With DFT-r2SCAN, we obtain for an In_{Ga} center in gallium monophosphide (R-3m, no. 166) (substitution level 1/26) a ΔE_sub of 0.5 eV.

Calculations on a Sb_{Te} center in NbWS3Te (P3m1, no. 156) (biaxially strained by +0.8% in the ordered crystal's own (0001) plane, 1 out of 4) with DFT (LDA) (remark: doubtful: it includes the strain energy of another functional's geometry) yield a ΔE_sub of 1.1 eV.

With PET-OMat-S (machine-learned potential), we obtain for a Co_{Cd} center in Pd5CdSe (P4/mmm, no. 123) (substitution level 1/4) a ΔE_sub of 1.8 eV.

With DFT-r2SCAN, we obtain for P substituting for Si (site 3 of 15) in GeSi15 (Cm) (1 in 45) (remark: doubtful) a ΔE_sub of 0.3 eV.

Calculations on a Zn_{Al} center (site 1 of 2) in ScGaAl2N4 (P3m1, no. 156) (substitution level 1/8) with PET-OMat-S (machine-learned potential) yield a ΔE_sub of 3.6 eV.

With r²SCAN+D3(BJ)-ATM+SOC, we obtain for a P_{C} center (site 2 of 2) in hafnium(IV) carbide (P63mc, no. 186) (substitution level 1/16) (remark: doubtful: it includes the strain energy of another functional's geometry) a ΔE_sub of 0.3 eV.

With DFT-PBE, we obtain for Ge substituting for Ga in Fe3GaO6 (R3) (1 in 4) a ΔE_sub of 0.5 eV.

With LAK, we obtain for a Sb_{Ge} center (next to 3 Si and 1 Sn) in SnSi2CGe2 (P3m1, no. 156) (substitution level 1/8) (remark: doubtful: it includes the strain energy of another functional's geometry) a ΔE_sub of 1.4 eV.

With optB88-vdW, we obtain for a C_{Se} center in PdTeSe (P3m1, no. 156) (substitution level 1/9) a ΔE_sub of 4.5 eV.

With PET-OMAD-S (machine-learned potential), we obtain for a Si_{Al} center in Ti4InAlC2 (P-6m2, no. 187) (substitution level 1/4) a ΔE_sub of -0.5 eV.

With MACE-MPA-0 (machine-learned potential), we obtain for a Co_{Pt} center (next to 5 Al, 3 Cu and 3 Pt) in Pt2CuAl2 (P3m1, no. 156) (substitution level 1/12) a ΔE_sub of 1.2 eV.

Calculations on a Sn_{Ga} center in cubic gallium(III) antimonide (substitution level 1/16) with PBE+D3(BJ) (remark: doubtful: it includes the strain energy of another functional's geometry) yield a ΔE_sub of 0.5 eV.

With DFT-PBE, we obtain for a Sn_{In} center (next to 4 As) in In2AlAs2Sb (Imm2, no. 44) (substitution level 1/10) (remark: doubtful: it includes the strain energy of another functional's geometry) a ΔE_sub of 0.5 eV.

With r²SCAN+rVV10, we obtain for a Sn_{Sb} center (site 2 of 3) in GeBiSb3Se7 (P3m1, no. 156) (substitution level 1/12) a ΔE_sub of -0.1 eV.

Calculations on C substituting for N (site 6 of 8) in SiGe5N8 (Cc) (1 in 16) with DFT-r2SCAN yield a ΔE_sub of 2.8 eV.

With DFT-PBEsol, we obtain for Pb substituting for Sn in Au5Sn (R32) (1 in 4) a ΔE_sub of 0.6 eV.